DFT results

TlYbS2 (R-3m) / r²SCAN / maximum local moment m_max 0.71 Bohr magnetons / net magnetization 0.00 T / energy advantage of parallel spin alignment over the best alternative arrangement -12 meV per magnetic atom
CaNb4Fe8 (P6/mmm) / r²SCAN / maximum local moment m_max 2.86 Bohr magnetons / net magnetization 0.00 T / unsigned degree of spin polarisation at E_F 0.0 % / energy advantage of parallel spin alignment over the best alternative arrangement -13.5 meV per magnetic atom
CuMnSbSe4 (P222) / r²SCAN / maximum local moment m_max 4.21 Bohr magnetons / net magnetization 0.00 T / unsigned degree of spin polarisation at E_F 0.0 % / energy advantage of parallel spin alignment over the best alternative arrangement -19 meV per magnetic atom
Sr2CoO4 (P21/m) / r²SCAN / maximum local moment m_max 2.93 Bohr magnetons / net magnetization 0.00 T / energy advantage of parallel spin alignment over the best alternative arrangement -15 meV per magnetic atom